First-principles data

| Compound | Symmetry | System | Theory | ²⁷Al CQ [MHz] | Spin-up minus spin-down electron count in the atom's Voronoi cell [electrons] |
|---|---|---|---|---|---|
| wurtzite aluminum nitride | P6_3mc | complex of a substitutional Y impurity at the Al site and a N interstitial, charge 0, spin 1/2, about Cs symmetry, nucleus: Al with 4 N at 1.90 to 1.92 Å, 2.96 Å from the atom with the most spin | r2SCAN on HSE06 geometries | 2.12 | -0.002 |
| corundum (aluminium oxide) | - | substitutional Cd impurity at the Al site, charge +1, spin 1, about C3 symmetry, nucleus: Al with 6 O at 1.82 to 1.96 Å, 1.9 Å from the atom with the most spin, mean of 3 alike | PBEsol on HSE06 geometries | -2.65 | -0.003 |